Calculated properties

An O atom (bonded to 1 In, 1 Ga and 1 Zn; 2.79 Å from the defect) at an O vacancy (charge +2; the missing O was bonded to 1 In, 2 Ga and 1 Zn; nearest metals In at 2.4 Å, Ga at 2.5 Å, Zn at 2.5 Å, Ga at 2.7 Å and Ga at 3.3 Å) in low-density amorphous InGaZnO$_{4}$ (5.53 g/cm³) was studied in HSE06 on r2SCAN geometries (remark: such values missed their lab check; a learned potential made the glass), where its ¹⁷O C_Q equals 5.17 MHz.